First-principles data

Task: estimate the PET-OMAD-S (machine-learned potential) result for orthorhombic Cs2GeClBr3 (space group Immm, no. 71) (-2% biaxial strain in the (001) plane).
Answer: strain-induced change in total energy 4.510 meV per atom and mean in-plane stress (negative in compression) -1.057 GPa

Q: What does PET-MAD-S 1.6 (machine-learned potential) give for MAX-phase Ta2GaC (-2% biaxial strain in the (0001) plane)?
A: The strain-induced change in total energy is 10.25 meV per atom and the mean in-plane stress (negative in compression) is -6.084 GPa.

Q: What does CHGNet 0.3.0+D3(BJ) (machine-learned potential) give for Zn4AlGaO7 (space group P63/mmc) (+1.5% biaxial strain in the (0001) plane)?
A: The strain-induced change in total energy is 4.294 meV per atom and the mean in-plane stress (negative in compression) is 3.795 GPa.

Q: What does PET-MAD-S 1.6 (machine-learned potential) give for tetragonal Zr2Pd2InP (space group I-42d, no. 122) (+0.75% biaxial strain in the (100) plane)?
A: The strain-induced change in total energy is 0.952 meV per atom and the mean in-plane stress (negative in compression) is 1.048 GPa.

Task: estimate the MACE-MPA-0 (machine-learned potential) result for tetragonal Fe2CrCSn (space group P4/mmm, no. 123) (-1% biaxial strain in the (001) plane).
Answer: strain-induced change in total energy 3.096 meV per atom and mean in-plane stress (negative in compression) -4.273 GPa

Q: What does DFT (PBEsol) give for tetragonal SiGe4C3 (space group I-42m, no. 121) (+4.5% biaxial strain in the (100) plane, other dimensions held)?
A: The strain-induced change in total energy is 53.16 meV per atom and the mean in-plane stress (negative in compression) is 12.37 GPa.

Task: estimate the SevenNet-l3i5 (machine-learned potential) result for orthorhombic Rb2MnBr4 (space group Fmmm, no. 69) (+2% uniaxial strain along [001], other dimensions held).
Answer: strain-induced change in total energy 1.207 meV per atom and σ (uniaxial, tension positive) 0.516 GPa

Task: estimate the DFT (r2SCAN) result for trigonal In3Ga2BSb6 (space group P3m1, no. 156) (+2% biaxial strain in the (11-20) plane, other dimensions held).
Answer: strain-induced change in total energy 8.635 meV per atom and mean in-plane stress (negative in compression) 2.223 GPa

Q: What does SevenNet-l3i5 (machine-learned potential) give for monoclinic Co4Ni3Cu (space group P2/m, no. 10) (-1% uniaxial strain along [010])?
A: The strain-induced change in total energy is 0.955 meV per atom and the σ (uniaxial, tension positive) is -2.835 GPa.

Task: estimate the DFT (PBEsol) result for cubic strontium hexaboride (space group Pm-3m, no. 221) (-2.25% uniaxial strain along [110]).
Answer: strain-induced change in total energy 3.670 meV per atom and σ (uniaxial, tension positive) -5.016 GPa

Task: estimate the PET-MAD-S 1.6+D3(BJ) (machine-learned potential) result for 21R-silicon carbide (+4.5% shear strain between [1-100] and [11-20]).
Answer: strain-induced change in total energy 11.18 meV per atom and shear stress τ 7.887 GPa

Q: What does PET-MAD-S 1.6 (machine-learned potential) give for orthorhombic LaZn2GeC (space group Cmcm, no. 63) (+0.8% biaxial strain in the (001) plane)?
A: The strain-induced change in total energy is 0.964 meV per atom and the mean in-plane stress (negative in compression) is 1.114 GPa.

Q: What does DFT (PBEsol) give for tetragonal SrAg2AuGa4 (space group I4/mmm, no. 139) (+3.6% uniaxial strain along [001], other dimensions held) (remark: doubtful)?
A: The strain-induced change in total energy is 7.043 meV per atom.

Task: estimate the PET-MAD-S 1.6 (machine-learned potential) result for rhombohedral TiNb3CN3 (space group R3m, no. 160) (-1.5% biaxial strain in the (10-10) plane).
Answer: strain-induced change in total energy 5.715 meV per atom and mean in-plane stress (negative in compression) -5.887 GPa

Task: estimate the PET-MAD-S 1.6+D3(BJ) (machine-learned potential) result for monoclinic ruthenium(VIII) oxide (space group C2/c, no. 15) (-1% biaxial strain in the (001) plane).
Answer: strain-induced change in total energy 0.270 meV per atom and mean in-plane stress (negative in compression) -0.286 GPa

Q: What does PET-MAD-S 1.6 (machine-learned potential) give for monoclinic Li2MgY3S6 (space group C2/m, no. 12) (+0.75% shear strain between [001] and [010])?
A: The strain-induced change in total energy is 0.111 meV per atom and the shear stress τ is 0.254 GPa.

Q: What does hybrid DFT (HSE06) give for tetragonal TaNb6 (space group I4/mmm, no. 139) (+2.4% biaxial strain in the (001) plane) (remark: doubtful)?
A: The strain-induced change in total energy is 13.16 meV per atom.

Task: estimate the SevenNet-0 (machine-learned potential) result for orthorhombic RuCo2GeSi2 (space group Amm2, no. 38) (+2% uniaxial strain along [001]).
Answer: strain-induced change in total energy 1.631 meV per atom and σ (uniaxial, tension positive) 2.213 GPa

Q: What does PET-OMAD-S (machine-learned potential) give for CaVCrB6 (space group Imm2) (-1.6% biaxial strain in the (001) plane)?
A: The strain-induced change in total energy is 5.970 meV per atom and the mean in-plane stress (negative in compression) is -6.593 GPa.

Q: What does r2SCAN+rVV10 give for LaYbH2O4 (space group Pm) (-2.4% biaxial strain in the (100) plane) (remark: 4f levels left out)?
A: The strain-induced change in total energy is 8.616 meV per atom and the mean in-plane stress (negative in compression) is -4.842 GPa.

Q: What does SevenNet-0 (machine-learned potential) give for hexagonal tin carbide (space group P6_3mc, no. 186) (+1.6% uniaxial strain along [11-20])?
A: The strain-induced change in total energy is 2.609 meV per atom and the σ (uniaxial, tension positive) is 3.178 GPa.

Q: What does MACE-MPA-0 (machine-learned potential) give for monoclinic CoPt3GeSi3 (space group Pm, no. 6) (-1.6% biaxial strain in the (010) plane)?
A: The strain-induced change in total energy is 5.308 meV per atom and the mean in-plane stress (negative in compression) is -3.600 GPa.

Task: estimate the DFT (r2SCAN) result for TiMoMn4 (space group F-43m) (+1.6% biaxial strain in the (001) plane, other dimensions held).
Answer: strain-induced change in total energy 10.33 meV per atom and mean in-plane stress (negative in compression) 8.313 GPa

Q: What does PET-OMat-S (machine-learned potential) give for AlMo5 (space group Cmmm) (+1.5% biaxial strain in the (010) plane)?
A: The strain-induced change in total energy is 6.769 meV per atom and the mean in-plane stress (negative in compression) is 4.594 GPa.